[r2SCAN meta-GGA] Al₂Ba₃O₆ (space group I4/mmm): magnetization M = 0.0 μB per atom
[r2SCAN+U] Cu₁₆In₇O₃₂Zr (space group C2) (remark: the magnetic order is undecided): magnetization M = 0.2 μB per atom
[r2SCAN meta-GGA] C₄OZr₅ (space group R3̄m): magnetization M = 0.0 μB per atom
[r2SCAN+rVV10] La2I2Cl (space group R-3m): magnetization M = 0.0 μB per atom
[r2SCAN meta-GGA] KMo₂O₈Pr (space group I4̄) (remark: 4f moments left out): magnetization M = 0.0 μB per atom
[HSE06 hybrid DFT] Ba₇Cu₄La₁₆O₄₀Pt₄V (space group P1) (remark: the magnetic order is undecided): magnetization M = 0.0 μB per atom
[r2SCAN meta-GGA] MoTa₂Ti (space group F4̄3m): magnetization M = 0.0 μB per atom
[r2SCAN meta-GGA] Al₃Pt₁₂Ta (space group P4/mmm): magnetization M = 0.0 μB per atom
[r2SCANh] ScSe₃Y (space group Cmcm): magnetization M = 0.0 μB per atom
[r2SCAN meta-GGA] Nb₇Te₆ (space group P1̄): magnetization M = 0.0 μB per atom
[r2SCAN meta-GGA] Nb₄S₈Y (space group P6₃/mmc) (remark: the magnetic order is undecided): magnetization M = 0.0 μB per atom
[r2SCAN meta-GGA] Na3InO3 (space group P-1): magnetization M = 0.0 μB per atom
[r2SCAN+rVV10] Bi₄O₄Se₃ (space group P4/mmm): magnetization M = 0.0 μB per atom
[r2SCAN+rVV10] LiPmSb2 (space group P4/nmm) (remark: 4f moments left out): magnetization M = 0.0 μB per atom
[optB86b-vdW] InKO (space group C2/m): magnetization M = 0.0 μB per atom
[r2SCAN+rVV10] NaC3ON3 (space group Pbca): magnetization M = 0.0 μB per atom
[r2SCAN meta-GGA] Ca2PdAg (space group P4/mmm): magnetization M = 0.0 μB per atom
[r2SCAN+rVV10] La₆NbO₁₂ (space group R3̄): magnetization M = 0.1 μB per atom
[r2SCAN meta-GGA] Ga₂Pd₃Y (space group P6/mmm): magnetization M = 0.0 μB per atom
[r2SCAN meta-GGA] Hf3Pd4Ge2As2 (space group Immm): magnetization M = 0.0 μB per atom
[r2SCAN0] Hf₄O₃₂RuSr₂₃ (space group Cmmm): magnetization M = 0.0 μB per atom
[r2SCAN meta-GGA] AgB₃Ir₄ (space group Pmmm): magnetization M = 0.0 μB per atom
[r2SCAN meta-GGA] Ag₂GeHgSe₃Te (space group P1): magnetization M = 0.0 μB per atom
[B3LYP] LaAgO2 (space group R-3m): magnetization M = 0.0 μB per atom